TiSe [Pnma] by DFT (r2SCAN) => average DOS within approximately ±0.4 eV of the Fermi level 0.546 states/eV per atom
SnGeS<sub>2</sub>Se<sub>2</sub> [Pm] by PBE+D3(BJ) => modulus of rigidity (Hill average) 22.02 GPa, polycrystalline Young's modulus (Hill) 55.25 GPa, Poisson's ratio ν<sub>H</sub> in the Hill approximation 0.255